r²SCAN+rVV10 gives antipolar orthorhombic (Pbca) Hf0.5Zr0.5O2 with Y on 6.25% of the cation sites and compensating vacancies on 1.56% of the O sites (clamped to the polar phase's (001) plane at +1% biaxial strain, in its own lowest orientation, one quasi-random Hf15Zr15Y2O63 cell) (remark: not checked against measurements) a minimum pseudocubic lattice parameter of 4.996 Å, a length of the middle pseudocubic axis of 5.105 Å and a longest pseudocubic lattice parameter of 5.315 Å.